Calculated properties

TiMo2Al2 (space group P4/mbm), (100) surface, 6.7 Å film
functional: rev-vdW-DF2
remark: doubtful: it includes the strain energy of another functional's geometry
surface energy: 2.77 J/m2

Ta4MoC4(100) surface (space group I4/m), 3.5 Å film
functional: PET-OMAD-S (machine-learned potential)
surface energy: 3.03 J/m2

ordered MgSe0.25Te0.75(11-20) surface (space group R3m), 11.2 Å film
functional: r²SCAN
surface energy: 0.38 J/m2

MgTiCuIn(110) surface (space group P4mm), 10.7 Å film
functional: BEEF-vdW
remark: doubtful: it includes the strain energy of another functional's geometry
surface energy: 1.07 J/m2

SrRh2SiAs(100) surface (space group I4mm), 8.2 Å film
functional: HSE
remark: doubtful: it includes the strain energy of another functional's geometry
surface energy: 1.12 J/m2

HfGe2BiO8(100) surface (space group I-4m2), 3.4 Å film
functional: r²SCAN+D3(BJ)
surface energy: 1.02 J/m2

SnTiO3 (space group P21/m), (010) surface, 5.6 Å film
functional: r²SCAN+rVV10
surface energy: 0.87 J/m2

Ti4VGa3(100) surface (space group I4/mcm), 10.0 Å film
functional: r²SCAN
remark: doubtful
surface energy: 2.27 J/m2

La3Au2Si4(010) surface (space group C2/m), 4.2 Å film
functional: PET-MAD-S 1.6 (machine-learned potential)
surface energy: 1.18 J/m2

HfTaNiSi2 (space group C2/m), (010) surface, 7.6 Å film
functional: r²SCAN+rVV10
remark: doubtful: it includes the strain energy of another functional's geometry
surface energy: 2.80 J/m2

BaTaSe3 (space group P63/mmc), (10-10) surface, 12.3 Å film
functional: MACE-MPA-0 (machine-learned potential)
surface energy: 0.15 J/m2

BiNbO4(010) surface (space group C2/c), 11.2 Å film
functional: DFT-LDA
remark: doubtful: it includes the strain energy of another functional's geometry
surface energy: 1.17 J/m2

CoCu2Al4(100) surface (space group C2/m), 12.5 Å film
functional: r²SCAN+rVV10
surface energy: 1.34 J/m2

ScSeS(100) surface (space group P2_1), 14.7 Å film
functional: MACE-MPA-0 (machine-learned potential)
remark: doubtful: the cells may differ in a second way, such as a distortion that only some of them made, so their differences needn't come from the stated change
surface energy: 0.52 J/m2

Mg2LaY2(001) surface (space group Cmcm), 5.5 Å film
functional: HSE
remark: doubtful: it includes the strain energy of another functional's geometry
surface energy: 0.87 J/m2

SrCa3Ge2 (space group Pmc21), (110) surface, 8.5 Å film
functional: r²SCAN
surface energy: 0.78 J/m2

AuAlS2(010) surface (space group P2/c), 14.1 Å film
functional: PET-MAD-S 1.6 (machine-learned potential)
surface energy: 0.28 J/m2

Fe5PtPd3Ni(110) surface (space group P4mm), 3.7 Å film
functional: PET-OMat-S (machine-learned potential)
surface energy: 1.94 J/m2

AlB2(11-20) surface (space group P6/mmm), 6.0 Å film
functional: HSE
remark: doubtful: it includes the strain energy of another functional's geometry
surface energy: 2.38 J/m2

SrMg2O3(100) surface (space group Immm), 10.0 Å film
functional: GGA-PBEsol
surface energy: 1.36 J/m2

Au2GaSb(110) surface (space group I-42d), 8.0 Å film
functional: PET-OMat-S (machine-learned potential)
remark: doubtful: the cells may differ in a second way, such as a distortion that only some of them made, so their differences needn't come from the stated change
surface energy: 0.31 J/m2

SrIrBN(100) surface (space group P4/nmm), 13.1 Å film
functional: r²SCAN+SOC
remark: doubtful: it includes the strain energy of another functional's geometry
surface energy: 1.63 J/m2

Zr4NO(110) surface (space group I4_1md), 8.0 Å film
functional: GGA-PBEsol
surface energy: 2.51 J/m2

YPdGa(001) surface (space group Pnma), 3.8 Å film
functional: HSE
remark: doubtful: it includes the strain energy of another functional's geometry
surface energy: 1.32 J/m2

Ag2Zn3Ga2 (space group C2/m), (100) surface, 8.6 Å film
functional: GGA-PBEsol
surface energy: 0.99 J/m2

Mg2Pd2Ga3(001) surface (space group C2/m), 12.4 Å film
functional: HSE
remark: doubtful: it includes the strain energy of another functional's geometry
surface energy: 1.34 J/m2

simple cubic Po(311) surface, 8.0 Å film
functional: HSE
remark: doubtful: it includes the strain energy of another functional's geometry
surface energy: 0.18 J/m2

IrRh2CoAl4(11-20) surface (space group R-3m), 10.4 Å film
functional: GGA-PBEsol
surface energy: 2.16 J/m2

ScIrGa2 (space group Cmcm), (110) surface, 11.5 Å film
functional: GGA-PBEsol
surface energy: 1.89 J/m2

La5Ag3 (space group P4/mmm), (110) surface, 13.3 Å film
functional: r²SCAN+D3(BJ)
surface energy: 0.97 J/m2

Sc5S2(001) surface (space group C2/c), 12.4 Å film
functional: r²SCAN
surface energy: 1.31 J/m2

BaPdP(100) surface (space group I4_1md), 8.7 Å film
functional: MACE-MPA-0 (machine-learned potential)
surface energy: 0.75 J/m2